First-principles data

crystal  system  functional  remark  result
bare monoclinic ZrO2(-111)  C atom (in C6H18HfN3; bonded to 3 H and N; one of 6 alike) of the adsorbed product of the step Hf(NMe2)4 → Hf(NMe2)3* + NMe2*, coverage 0.75 per nm²  HSE06 ΔSCF on r2SCAN+rVV10 geometries  not checked against measurements; the product may have lower forms  C 1s core-level shift (CLS) vs. C bonded to 3 H and N in gas-phase TDMAH, averaged over 8 such atoms -0.14 eV
hydroxylated (-111) surface of monoclinic HfO2 with 2.3 terminal and 2.3 bridging OH groups per nm²  C atom (in C6H14O3V; bonded to H, O and 2 C; one of 2 alike) of the adsorbed product of the step O-H* + VO(OiPr)3 → O-VO(OiPr)2* + iPrOH, 0.76 nm⁻² coverage  PBEsol ΔSCF on r2SCAN+rVV10 geometries  not checked against measurements; the product may have lower forms  core-level C 1s binding-energy shift (relative to C bonded to H, O and 2 C in gaseous VO(OiPr)3) -0.79 eV
pristine p(2×2)-reconstructed Ge(100) with buckled dimers  C atom (bonded to H and 2 C; one of 3 alike) of intact adsorbed pyridine, 0.78 nm⁻² coverage  r2SCAN ΔSCF on r2SCAN+rVV10 geometries  not checked against measurements; less sure, as electrons probably drifted into a level that the hole pulls down  ΔEB(C 1s) vs. C bonded to H and 2 C in pyridine gas, averaged over 3 such atoms -0.47 eV; final-state (screening) part of the C 1s shift (relative to C bonded to H and 2 C in gaseous pyridine, a mean over 3 such atoms) -2.07 eV
clean anatase TiO2(101)  C atom (bonded to 3 H and Si; one of 3 alike) of intact adsorbed SiMe3Cl, 0.86 nm⁻² coverage  r2SCAN ΔSCF on r2SCAN+rVV10 geometries  not checked against measurements; at best metastable, as a reacted form is lower  ΔEB(C 1s) relative to C bound to one Si and 3 H in gaseous (CH3)3SiCl -0.06 eV; initial-state component of the C 1s core-level shift (CLS) with respect to C bonded to 3 H and Si in the free SiMe3Cl molecule 0.81 eV; final-state (screening) part of the C 1s shift relative to C bonded to 3 H and Si in gaseous SiMe3Cl -0.87 eV